Computed values

According to LDA+U, the FeNb2O6 (001) surface in C2/m, No. 12 (17.9 Å thick layer) has an ionisation energy of 4.63 eV.
According to PET-OMat-S (machine-learned potential), CsKCa2Bi2 in P4mm has a Hill shear modulus of 7.36 GPa, a VRH Young's modulus of 19.04 GPa, an elastic constant C11 of 31.21 GPa, an elastic constant C12 of 5.46 GPa, an elastic constant C13 of 10.67 GPa and an elastic constant C33 of 22.93 GPa.
At the PBEsol level, Co substituting for Pd (site 1 of 4) in VPd9Al2 in P4/mmm (1 in 36) shows a ΔE_sub of 0.47 eV.
At the HSE06 level, MgYAlGe2 in P3m1, No. 156 shows a mean density of states in a window of roughly ±0.4 eV centred on EF of 0.110 states/eV per atom.
At the rMS-RPBEl level, the Nb2Mo3 (10-11) surface in R-3m, No. 166 (11.2 Å thick layer) shows a computed energy gap of 0.00 eV.
At the HSE06 level, ordered Mg0.5Cd0.5S0.5Se0.5 in Cm, No. 8 shows an enthalpy of formation of -1.11 eV atom⁻¹.
According to r2SCAN, the Co5Cu (11-20) surface in P-6m2, No. 187 (6.2 Å thick layer) has a mean density of states in a window of roughly ±0.2 eV centred on EF of 0.795 states/eV per atom, a spin polarization around the Fermi energy of -61.94 % and a maximum spin magnetic moment on a single atom of 2.103 μB.
According to HISS, Pd3In in Pmmn, No. 59 has a mean density of states in a window of roughly ±0.4 eV centred on EF of 0.254 states/eV per atom.
At the r2SCAN+SOC level, the TiZnGa (11-20) surface in P-6m2, No. 187 (16.7 Å thick layer) shows a WF of 4.67 eV.
According to HSEsol, the Ti6CuGa2 (10-10) surface in P-62m, No. 189 (18.8 Å thick layer) (remark: doubtful: it includes the strain energy of another functional's geometry) has a γ_surf of 2.40 J/m^2.
According to rVV10, SnTeS in P42mc, No. 105 has a computed energy gap of 0.00 eV.
According to r2SCAN, a neutral As interstitial in In4GaAsSb4 in R3m (30-atom cell, from the pure elements) has a ΔEf of 2.19 eV.
At the rev-vdW-DF2 level, ScZrZn2 in P4/mmm, No. 123 shows a mean density of states in a window of roughly ±0.2 eV centred on EF of 0.936 states/eV per atom and an average vF of 2.099 10⁵ m/s.
According to PBEsol, a (001) film of Au2Ag8Zn (≈12-Å-thick layer with the outermost Ag substituted by Cu, indices in the ordered crystal's lattice basis) has a mean density of states in a window of roughly ±0.2 eV centred on EF of 0.277 states/eV per atom.
At the LDA level, CoNiCuAl in F-43m, No. 216 shows a mean density of states in a window of roughly ±0.2 eV centred on EF of 0.755 states/eV per atom and an average vF of 2.534 10⁵ m/s.
According to PBEsol, the (11-20) surface of InSnSb in R3m (8.5 Å film) has a γ_surf of 0.44 J/m^2.